HSE06 on r2SCAN geometries run on low-density a-InGaZnO4 model with ρ = 5.24 g·cm⁻³, Ga atom (bonded to 5 O; 3.93 Å from the defect) at an O vacancy holding one H (charge +1; as H on metal; the missing O was bonded to 1 In, 1 Ga and 1 Zn; nearest metals In at 2.1 Å, Zn at 2.4 Å, Ga at 3.3 Å, In at 3.5 Å and Zn at 3.7 Å) (remark: such values missed their lab check; a learned potential made the glass; includes a lasting rearrangement of the glass) finished: ⁷¹Ga C_Q = 18.1 MHz